Calculated properties

We ran LAK on r²SCAN geometries on an In atom (bonded to 6 O; 2.54 Å from the defect) at interstitial H (charge +1; as a hydroxyl; nearest metals In at 2.5 Å, In at 2.6 Å, In at 2.7 Å, In at 2.8 Å and In at 2.9 Å) in amorphous In₂O₃ (remark: such values missed their lab check, which had only other elements; a learned potential made the glass) and found that its ¹¹⁵In nuclear quadrupole coupling constant (C_Q) is 154 MHz.

When the reaction Cu(P(CH3)3)(acac)* → Cu(CH3C(O)CHC(CH2)O)(P(CH3)3)* + H* on Al-terminated θ-CuAl2(001) precovered with 5.5 CH3 per nm² (1.83 nm² cell, acac: acetylacetonate) is calculated with harmonic transition-state theory on optB88-vdW//rev-vdW-DF2 (remark: the same calculation in rev-vdW-DF2 missed its lab check on clean surfaces' barriers; the surface itself rearranges; the layer rearranges into a higher form than its reference, and a lower one may exist; may be too fast, as any rise to the separated fragments isn't counted), the log10(reaction probability per collision from the gas) at 300 °C, site blocking by the layer ignored is 0.0.

We ran HSE06 on As on Si's site next to Sn on Si's site in α-quartz SiO2 [P3221] (in its lowest form at each charge) (remark: not checked against measurements) and found that its minimum eigenvalue of the elastic dipole tensor P(q = +1), electron chemical potential at the VBM (positive for a defect that expands the host) is -3.4 eV, its intermediate principal double-force moment of the defect (elastic dipole, positive = expansive), charge +1, Fermi level at the top of the valence band is 1.3 eV and its largest principal value of the elastic dipole tensor in charge state +1 with the Fermi level at the VBM (positive for lattice expansion) is 4.4 eV.

We ran r2SCAN on bismuth interstitial in amorphous Zr₄₁Si₁₁N₄₈ (relaxed from the largest voids, mean over sites) (remark: not checked against measurements; a learned potential made the glass) and found that its solution energy with bulk bismuth as the reference state is 1.53 eV.

We ran LC-ωPBE-D3(BJ)/SMD//B3LYP-D4 on the cleavage of the Si–O bond by H₃PO₄ in water for the Si(OH)₂F-OSiH₃ cluster model of SiO₂ (4 further explicit waters, etchant at 1 mol/L, associative path) (remark: this method missed its lab check) and found that its ΔG‡ at 25 °C (maximum rise in G from the reactants or any prior minimum) is 61.5 kJ/mol and its per-bond log10 TST rate (rate in s⁻¹) for 1 M etchant at T = 25 °C is 2.0.

We ran rev-vdW-DF2 on the band of the antisymmetric Mo-O stretch of O bonded to Ga and Mo (mixed with the Ga-O stretch of O bonded to Ga and Mo; one mode per cell) at the reacting site after the step O-H* + O-MoO2Cl* → (O)2MoO2* + HCl (earlier: MoO2Cl2 binds at O-H and loses Cl as HCl) on amorphous InGaZnO₄ with a surface OH density of 6.9 nm⁻² (1.2 nm² cell) (remark: such values missed their lab check in r2SCAN+rVV10; one small patch, and a learned potential made the glass; the product may have lower forms) and found that its harmonic frequency is 729 1/cm.

We ran CCSD(T)//ωB97X-D3(BJ) on the gas-phase dissociation TiCl3(OEt) → TiCl3 + OEt (remark: not checked against measurements; some of this molecule's thresholds have a large triples correction; a structure keeps a stray imaginary mode) and found that its ΔE_diss(0 K) is 4.36 eV.

When Ca-substituted m-phase Hf₀.₇₅Zr₀.₂₅O₂ (P21/c) with a Ca cation fraction of 6.25% and a compensating O-vacancy fraction of 3.12% (stress-free, one quasi-random Hf23Zr7Ca2O62 cell) is calculated with LDA, the mean static relative permittivity at constant strain is 17.4, the lowest principal static κ at fixed strain is 14.6, the intermediate principal value of the clamped static dielectric tensor is 18.3 and the maximum principal static dielectric constant, strain-clamped is 19.4.

We ran harmonic transition-state theory on rev-vdW-DF2 on SiH₃Cl(ads) → SiH₂Cl(ads) + H(ads) on MoSi₂(112) (tetragonal, Si termination, I precoverage 5.6 nm⁻²) (1.24 nm² cell) (remark: this method missed its lab check on clean surfaces' barriers; the surface itself rearranges; the layer rearranges into a higher form than its reference, and a lower one may exist; an adsorbed state may be short-lived; the search may have missed a lower arrangement of the layer) and found that its log10 of the backward rate constant in site⁻¹ s⁻¹ at 300 °C and unit coverages is 3.4.

When In:HfO₂ in the antipolar Pbca phase, 6.25 cation% In, with compensating V_O on 1.56% of O sites (clamped to the polar phase's (001) plane at 0% biaxial strain, in its own lowest orientation, one quasi-random Hf30In2O63 cell) is calculated with r²SCAN+rVV10 (remark: not checked against measurements), the ΔE vs. polar Pca21 film is -15.2 meV per formula unit.

We ran PBEsol + Landauer transport on the Ru impurity in a Σ3 [1-10](112) symmetric tilt boundary of FCC Rh (substituting for Rh, 2.83 solute atoms per nm²) (remark: the same calculation in r2SCAN missed its lab check on pure metals' clean boundaries; the solute hardly binds there; the solute's site lies off the boundary plane; may not be converged) and found that its change in specific resistance relative to the clean grain boundary is 0.027 fΩ m², its Sharvin-corrected specific resistance is 0.412 fΩ m², its mean electron reflection probability is 48.7 % and its area-normalized Landauer conductance is 1.181 ×10¹⁵ S/m².

When As-site Te complexed with As-site C (TeAs–CAs) in AlAs (charge 0, Cs symmetry, local vibrational mode: the highest of 13 found about its light atoms, mainly a stretch of Al-C) is calculated with RPBE at r²SCAN's lattice (remark: further local modes may be missing), the vibrational wavenumber in the harmonic approximation using a cell with 64 sites and a single k point is 639 1/cm.

When Au at the Σ7 (321)[-111] symmetric tilt grain boundary in bcc Mo (one solute atom per 0.93 nm²) is calculated with RPBE (remark: the same calculation in r2SCAN missed its lab check), the minimum segregation energy over all sites, relative to a substitutional site in bulk Mo (negative if bound) is -0.94 eV.

When an ordered monolayer of the phosphonic acid C11H23O3P (R-PO(OH)2 → RPO3H* + ½ H2, R = undec-10-enyl) on bare Au(111) (3.92 molecules per nm², 2 per cell) is calculated with BEEF-vdW on rev-vdW-DF2 geometries (remark: this kind of calculation missed its lab check; such changes were mostly too negative; without the herringbone reconstruction), the coating-induced work function change is -0.37 eV.

When a shorted MIM capacitor with a wurtzite Al₀.₆₇Sc₀.₃₃N(0001) dielectric and Mo(110) electrodes (8 cation planes thick, ordered alloy with zigzag chains of the rarer cation, bcc Mo strained to fit the film, abrupt single-domain model, with Ru in place of the metal of the electrode's first plane at its top interface, polarized away from the top interface) is calculated with TASK on r²SCAN+rVV10 geometries (remark: not checked against measurements; an electrode reconstructed), the ΔSBH_n (top interface, relative to unmodified) is 0.61 eV.

We ran RPBE//rev-vdW-DF2 on an adlayer of atomic C on Ir(100) (1.19 nm² cell) (remark: the surface itself rearranges; a forced packing, past saturation) and found that its ΔEf per adsorbate at 15.9 nm^-2 vs. CH₄(g) and H₂(g), mean is 2.39 eV.

We ran RPBE on diffusion of the pair of substitutional Ta and a vacancy on Si sites along the (112)[1-10] symmetric tilt grain boundary in C11b WSi2 (remark: not checked against measurements) and found that its ΔE_seg (reference: same defect in bulk WSi₂, negative = segregation favored) is -2.56 eV.

We ran r2SCAN on the Te vacancy complexed with Cd-site Na (VTe–NaCd) in CdTe (charge +1, atom: Na with 3 Te at 2.95 Å, part of the defect) and found that its QTAIM atomic charge of Na in the ground state is 0.83 e.

When the band of the symmetric Co-C stretch of CH bonded to two C and Co (one mode per cell) at the reacting site after the step CoCp(CO)2 → Co(C5H5)(CO)* + CO* on bare Ru(0001) (1.0 nm² cell) is calculated with rev-vdW-DF2 (remark: not checked against measurements; the product may have lower forms), the IR intensity per cell with the field normal to the surface is 1.1 km/mol.

When Zn-doped rock-salt CaO (4 Zn replacing Ca in 16 formula units) (one quasi-random cell, stress-free, space group P1, pseudocubic axes a ≤ b ≤ c, single domain at 0 K and fixed strain) is calculated with r²SCAN+rVV10 with PBEsol's Born charges and ε∞ (remark: this method missed its lab check; functionals give different space groups; its force constants are noisier than usual), the static relative permittivity εr (lowest principal value) is 21.4, the intermediate principal value of the static permittivity tensor is 27.7 and the largest principal static dielectric constant is 35.1.

We ran HSE06 + one-dimensional multiphonon theory on La-site Ge (GeLa) in A-La₂O₃ (net spin 0 μB at charge -1 and 1 μB at charge -2) (remark: one charge is never the lowest (negative U); one vibration describes it poorly; from an extrapolated curve; such values missed their lab check badly, and real capture can be far faster) and found that its σn(T = 300 K) for direct multiphonon capture of an electron at a defect of charge -1 is 3.8e-23 cm², its σn(T = 450 K) for direct multiphonon capture of an electron at a defect of charge -1 is 7.5e-21 cm², its direct multiphonon electron capture coefficient at 300 K for the defect in charge state -1 is 4.4e-16 cm³/s and its Eσ for electron capture near 300 K, initial charge state q = -1 is 0.40 eV.

We ran r2SCAN on Sb-site O (OSb) in Al₈SbAs₇ [#216] (an ordered alloy) and found that its unpaired electron count at charge +1 is 0.0, its unpaired electron count at charge 0 is 1 and its unpaired electron count at charge -1 is 0.0.

We ran r2SCAN on H at an interstitial site in amorphous In-Ga-Zn oxide (In:Ga:Zn = 1:1:2 at. ratio) (162-atom sample no. 3, Fermi level at the conduction band minimum, against ½H2) (remark: a learned potential made the glass; the activation energy is too high, to judge by measurements) and found that its formation energy of the most stable site plus percolation barrier for migration, charge +1 is -0.15 eV.

When the Be interstitial (Beᵢ) in GaN (charge +2, C3v symmetry, local vibrational mode: the highest of 3, 2-fold degenerate) is calculated with HSE06 at r²SCAN's lattice, the harmonic vibrational frequency is 839 1/cm.